Computed values

We ran r2SCAN meta-GGA on an O vacancy with added 2 H near the interface of SiO2 on the polar faces of 4H-SiC (in a-SiO2 2.6 Å from interface 1, the Si-face 4H-SiC(0001)/a-SiO2 interface) (remark: one site in one model; not checked against measurements) and found that its reaction energy ΔE for passivation with H2 molecules as the atom reservoir (ΔE < 0 if exothermic, EF at midgap in 4H-SiC) is -0.52 eV. We ran r2SCAN meta-GGA on a gallium dangling bond back-bonded to three N atoms with an H atom added, near the interface of Si3N4 on the polar faces of Al0.25Ga0.75N (in Al0.25Ga0.75N, 0.6 Å from the metal-polar Al0.25Ga0.75N(0001)/Si3N4 interface (no. 1)) (remark: one site in one model; a lower structure may be missing; not checked against measurements) and found that its final-minus-initial energy of the passivation reaction, exchanging atoms with molecular H2, at EF = Ev + Eg/2 of Al0.25Ga0.75N is -0.47 eV. When an O vacancy with added H near the interface of HfO2/SiO2 on Si(001) (model 2) (a-SiO2, 2.6 Å from interface 1 = upper Si(001) surface in contact with SiO2) is calculated with HSE06 hybrid DFT (remark: one site in one model; not checked against measurements), the energy change on passivation, with atoms exchanged with H2 molecules and the Fermi level at the centre of the silicon band gap (negative if energy is released) is -0.31 eV. When an O vacancy with added H near the interface of amorphous ZrO2 on amorphous Al2O3 (1.9 Å into the amorphous Al2O3 from interface 1) is calculated with HSE06 hybrid DFT (remark: one site in one model; a lower structure may be missing; the passivant doesn't stay bonded at the defect; includes a wider rearrangement of the stack; not checked against measurements), the E_reaction (passivation, H2 reservoir) at EF = E_midgap of amorphous ZrO2, negative for exothermic is -0.47 eV.